Compound, Method, Remark, Result
tetragonal thorium oxytelluride (001)/zinc-blende boron nitride (100) interface, r2SCAN+rVV10, -, ideal work of separation (W_sep) 0.337 J m⁻²; shortest distance across the interface 3.16 Å; interfacial dipole energy -0.169 eV
molybdenum(110) in contact with WC-terminated ditungsten carbide (110), r2SCAN+rVV10, -, separation work 5.21 J m⁻²; Wad (capped at 2γ_metal) 5.21 J m⁻²; Young–Dupré contact angle 57.0 degrees; interfacial spacing d 1.55 Å
cubic tetrairon nitride (110)/orthorhombic Cu₂SnTe₃(010) interface, r2SCAN+rVV10, -, ideal work of separation (W_sep) 1.92 J m⁻²; shortest distance across the interface 2.50 Å; Φ(Fe₄N) − Φ(Cu₂SnTe₃) -0.637 eV
Fd-3m LuRh2(110) on F-43m InAs(110), r2SCAN+rVV10, this method failed a lab check: work of separation, ideal work of separation (W_sep) 2.55 J m⁻²